Calculated properties

vertical MoSe2/SnSb2Te4 heterostructure of monolayers
functional: r2SCAN+rVV10 with HSE06 band edges
electron barrier from the lower sheet into the upper: 0.608 eV

vertical ZrS3/HfNBr heterostructure of monolayers
functional: r2SCAN+rVV10 with HSE06 band edges
electron barrier from the lower sheet into the upper: -0.593 eV

arsenene on SnS2
functional: r2SCAN+rVV10 with HSE06 band edges
electron barrier from the lower sheet into the upper: 1.366 eV

vertical GaSe/BiI3 heterostructure of monolayers
functional: r2SCAN+rVV10 with HSE06 band edges
electron barrier from the lower sheet into the upper: 1.288 eV

vertical MgPSe3/SiH heterostructure of monolayers
functional: r2SCAN+rVV10 with HSE06 band edges
electron barrier from the lower sheet into the upper: -0.904 eV

vertical WSeTe/SnSe2 heterostructure of monolayers
functional: r2SCAN+rVV10 with HSE06 band edges
remark: unreliable, as it has next to no gap
electron barrier from the lower sheet into the upper: 1.518 eV

vertical WS2/HfS3 heterostructure of monolayers
functional: r2SCAN+rVV10 with HSE06 band edges
electron barrier from the lower sheet into the upper: 0.800 eV

vertical ZrSeS/PtTeS heterostructure of monolayers
functional: r2SCAN+rVV10 with HSE06 band edges
electron barrier from the lower sheet into the upper: 0.372 eV

vertical HfS2/HfSe2 heterostructure of monolayers
functional: r2SCAN+rVV10 with HSE06 band edges
electron barrier from the lower sheet into the upper: -0.119 eV

vertical GaGeTe/In2Se3-oct heterostructure of monolayers
functional: r2SCAN+rVV10 with HSE06 band edges
remark: unreliable, as it has next to no gap
electron barrier from the lower sheet into the upper: 1.092 eV

vertical arsenene/Sb2Te2Se heterostructure of monolayers
functional: r2SCAN+rVV10 with HSE06 band edges
electron barrier from the lower sheet into the upper: 0.903 eV

HfSSe on WSSe
functional: r2SCAN+rVV10 with HSE06 band edges
electron barrier from the lower sheet into the upper: -1.437 eV